Computed values

At the r²SCAN level, Al$_{6}$AuRu$_{5}$ (Immm) shows an elastic constant (C11) of 378 GPa, an elastic constant (C12) of 124 GPa, an elastic constant (C13) of 131 GPa, an elastic constant (C22) of 352 GPa, an elastic constant (C23) of 138 GPa and an elastic constant (C33) of 369 GPa.
At the r2SCAN+rVV10 level, ZnC$_{4}$N$_{2}$S$_{4}$O$_{8}$F$_{12}$ (P2$_{1}$/c) shows an elastic constant (C44) of 8.6 GPa, an elastic constant (C55) of 8.4 GPa, an elastic constant (C66) of 10.9 GPa, an elastic constant (C15) of 2.9 GPa, an elastic constant (C25) of 0.1 GPa and an elastic constant (C35) of 1.2 GPa.
At the r²SCAN level, Sn$_{3}$Au$_{3}$Ag (R$\bar{3}$) shows an elastic constant (C11) of 95.7 GPa, an elastic constant (C12) of 67.9 GPa, an elastic constant (C13) of 40.1 GPa, an elastic constant (C33) of 102 GPa, an elastic constant (C44) of 8.6 GPa and an elastic constant (C14) of -0.3 GPa.
At the r2SCAN+rVV10 level, C15H12ClNO2 (C2) shows an elastic constant (C46) of 0.2 GPa.
At the r²SCAN level, RhCaF$_{6}$ (R$\bar{3}$) shows an elastic constant (C11) of 29.2 GPa, an elastic constant (C12) of -0.9 GPa, an elastic constant (C13) of 16.7 GPa, an elastic constant (C33) of 49.5 GPa, an elastic constant (C44) of 28.8 GPa and an elastic constant (C14) of -13.9 GPa.
At the r2SCAN+rVV10 level, IrSF (P3m1) shows an elastic constant (C11) of 229 GPa, an elastic constant (C12) of 67.8 GPa, an elastic constant (C13) of 33.2 GPa, an elastic constant (C33) of 44.5 GPa, an elastic constant (C44) of 23.4 GPa and an elastic constant (C14) of -14.9 GPa.
At the r²SCAN level, Mn6Co5Ru (Immm) shows an elastic constant (C11) of 352 GPa, an elastic constant (C12) of 150 GPa, an elastic constant (C13) of 99.3 GPa, an elastic constant (C22) of 300 GPa, an elastic constant (C23) of 151 GPa and an elastic constant (C33) of 354 GPa.
According to r²SCAN, TaTi$_{3}$C (C2/m) has an elastic constant (C44) of 95.2 GPa, an elastic constant (C55) of 49.6 GPa, an elastic constant (C66) of 87.9 GPa, an elastic constant (C15) of -31.1 GPa, an elastic constant (C25) of -12.9 GPa and an elastic constant (C35) of 40.8 GPa.
According to r²SCAN, SnInIr (F$\bar{4}$3m) has an elastic constant (C11) of 174 GPa, an elastic constant (C12) of 103 GPa and an elastic constant (C44) of 39.0 GPa.
According to r²SCAN, Ni$_{5}$CaB$_{2}$ (Immm) has an elastic constant (C44) of 58.1 GPa, an elastic constant (C55) of 142 GPa and an elastic constant (C66) of 103 GPa.
According to r2SCAN+rVV10, C15H11ClO2 (P-1) has an elastic constant (C11) of 23.4 GPa, an elastic constant (C12) of 7.8 GPa, an elastic constant (C13) of 8.2 GPa, an elastic constant (C22) of 17.3 GPa, an elastic constant (C23) of 8.4 GPa and an elastic constant (C33) of 60.0 GPa.
At the r2SCAN+rVV10 level, Sc5SiTe5 (C2/m) shows an elastic constant (C44) of 30.6 GPa, an elastic constant (C55) of 47.8 GPa, an elastic constant (C66) of 30.0 GPa, an elastic constant (C15) of -14.6 GPa, an elastic constant (C25) of 0.9 GPa and an elastic constant (C35) of 10.3 GPa.